Simulation summary

* Ar₂KVF₆ (Fm3̄m), no spin: r2SCAN density 2.56 g/cm³, cohesive energy 3.54 eV/atom
* Si2O(BO3)2 (Cm): HSE06 calculated least direct gap 7.68 eV
* Ni₃ZnO₆ (R3): r²SCAN+U net moment 0.2 μB per atom
* ZnCu₂Mg₂Si (C2/m): r2SCAN volume 15 Å³ per atom
* Ta3Ni3B2P (P-62m): PBE net moment 0.0 μB per atom
* Hg₂Rb (P6/mmm): r2SCAN energy of formation -0.3 eV per atom
* GaCuLa₂O₆ (R3̄): r2SCAN energy of formation -2.6 eV per atom
* MgCN₂ (R3̄m), compare: mixture: PBEsol volume in PBEsol 10.86 Å³ per atom, formation energy in PBEsol -0.656 eV per atom [experiment: formation enthalpy -60.3 kcal/mol (298 K)]